BiNa2SbO6 (No. 146); r2SCAN meta-GGA; density 5.76 g cm⁻³; signed distance to the hull of all other phases (positive above) 3 meV/atom; cohesive energy 3.93 eV/atom
Rb11La8Ta12O47(OH) (P1); HSE06 hybrid DFT; cell volume per atom 19 A^3/atom
CaY4Si3O13 (P-3); HSE06 hybrid DFT; calculated lowest direct bandgap 6.50 eV
GaAgSi3H2Br2Cl (No. 2); a search for surface states (r²SCAN); calculated intrusion of empty surface bands into the bulk gap 0.00 eV; calculated band gap narrowing due to occupied surface states 0.00 eV; calculated total in-gap energy width of surface states 0.00 eV
Nd3NS3 (Pnma); an optimally tuned hybrid (PBE-based) (remark: 4f levels left out); calculated band gap indirectness (E_dir − E_g) from the optimally tuned hybrid 0.00 eV; tuned short-range Hartree–Fock exchange fraction 13.2 %; spatial spread of the Wannier orbital on which the hybrid functional is tuned 2.77 Å²
CaAs2 (011) surface (No. 11); r²SCAN+rVV10; specific surface energy 0.7 J/m^2
RuNiTa4C (No. 216); r2SCAN meta-GGA; shear modulus μ 86 GPa; Young's modulus of elasticity 232 GPa
TbSbTe (001) surface (No. 129); r²SCAN+rVV10; specific surface energy 0.5 J/m^2